## Ca4Pt (Pm-3m), on the lattice of Ca4Ni
PET-OMat-S (machine-learned potential) results
lowest zone-center optical phonon frequency (negative if imaginary): 57.94 1/cm

## ScGaAl3As5 (Imm2)
r²SCAN results
lowest zone-center optical phonon frequency (negative if imaginary): 47.13 1/cm
relative permittivity εr (electronic contribution, averaged over directions): 9.035
orientationally averaged refractive index in the long-wavelength limit: 3.006

## tetragonal tungsten digermanide (No. 139), (001) in-plane biaxial strain of +1%
r²SCAN results
lowest zone-center optical phonon frequency (negative if imaginary): 158.3 1/cm

## trigonal MoZrHfTe6 (No. 156)
rVV10 results
lowest zone-center optical phonon frequency (negative if imaginary): 21.34 1/cm

## orthorhombic Sn2Hf (No. 63)
MACE-MPA-0 (machine-learned potential) results
lowest zone-center optical phonon frequency (negative if imaginary): 62.33 1/cm

## orthorhombic Ag2GeSe2Te (No. 36)
GGA-PBEsol results
lowest zone-center optical phonon frequency (negative if imaginary): 22.20 1/cm
mean κ_lat (T = 300 K): 0.551 W/mK
lattice thermal conductivity (κxx + κyy + κzz)/3 at 300 K with one isotope per element: 0.552 W/mK

## monoclinic GeSi3O8 (No. 12)
GGA-PBEsol results
lowest zone-center optical phonon frequency (negative if imaginary): 199.3 1/cm
mean κ_lat (T = 300 K): 41.30 W/mK
lattice thermal conductivity (κxx + κyy + κzz)/3 at 300 K with one isotope per element: 42.94 W/mK

## AlIn2Te2S2 (Cm)
GGA-PBEsol results
lowest zone-center optical phonon frequency (negative if imaginary): 26.53 1/cm

## hexagonal SnCuHf (No. 186)
r²SCAN results
lowest zone-center optical phonon frequency (negative if imaginary): 93.36 1/cm

## CsAuC2 (P4/mmm)
rev-vdW-DF2 results
lowest zone-center optical phonon frequency (negative if imaginary): 20.24 1/cm

## orthorhombic NiMnO2 (No. 65), at p = 12 GPa
r²SCAN results
lowest zone-center optical phonon frequency (negative if imaginary): 132.0 1/cm

## A15 AuV3, (001) in-plane biaxial strain of +1.2%
r²SCAN results
lowest zone-center optical phonon frequency (negative if imaginary): 78.12 1/cm

## InAl2GaP2Sb2 (Pm), on the lattice of InAl2GaAs2Sb2
GGA-PBEsol results
lowest zone-center optical phonon frequency (negative if imaginary): 52.17 1/cm

## layered lithium niobite, (10-10) in-plane biaxial strain of +1%
GGA-PBEsol results
lowest zone-center optical phonon frequency (negative if imaginary): 64.16 1/cm
relative permittivity εr (electronic contribution, averaged over directions): 8.532
orientationally averaged refractive index in the long-wavelength limit: 2.921

## RbLiWO4 (I-4), -3.6% uniaxial strain along [001], other dimensions held
r²SCAN results
lowest zone-center optical phonon frequency (negative if imaginary): 82.04 1/cm

## L12 Pd3Ti, (111) in-plane biaxial strain of -1.5%
HISS results
lowest zone-center optical phonon frequency (negative if imaginary): 124.1 1/cm